First-principles data

crystal, space group, case, method, remark, highest optical phonon frequency at Γ [1/cm]
tetragonal Mg2 Pd1, "I4/mcm, no. 140", -, GGA-PBEsol, without LO-TO splitting, 286
tetragonal In2 N4 Sc1 Y1, "P4mm, no. 99", -, GGA-PBEsol, without LO-TO splitting, 607
BaAuO2, P63/mmc, +3.38% shear strain between [0001] and [11-20], HSE, doubtful: the cell isn't fully relaxed; without LO-TO splitting, 770
hexagonal Ag1 Cu6 In1, "P-6m2, no. 187", -, GGA-PBEsol, without LO-TO splitting, 227
tetragonal Ga2 Mg1 S4, "P-42m, no. 111", -, GGA-PBEsol, without LO-TO splitting, 357
orthorhombic Ge1 Ni1 Ti1, "Pnma, no. 62", ε_biax = -1.5% in the (001) plane, PET-OMat-S+D3(BJ) (machine-learned potential), without LO-TO splitting, 336
tetragonal Al1 Ti1 Zr2, "I4/mmm, no. 139", -, GGA-PBEsol, without LO-TO splitting, 275
orthorhombic Mo5 Nb3, "Cmmm, no. 65", -, GGA-PBEsol, without LO-TO splitting, 264